Calculated properties

- MnVZr (Imma): DFT-r2SCAN net spin moment 0.09 Bohr magnetons per atom
- MgTi5Co6 (Immm): DFT-r2SCAN Drude plasma frequency 2.88 eV, rms band velocity at the Fermi level 3.51 ×10⁵ m/s, ρ0 × λ 22.9 ×10⁻¹⁶ Ω m², lowest Drude plasma frequency 2.46 eV, ωp,max 3.11 eV, resistivity–mean free path product along the best axis 19.7 ×10⁻¹⁶ Ω m²
- C10H16CdN2O4S4 (P-1): r2SCAN+rVV10 average electron effective mass 5.60 mₑ
- C9H9F3N2O3S (P21): r2SCAN+rVV10 volume 9.7 Å³/atom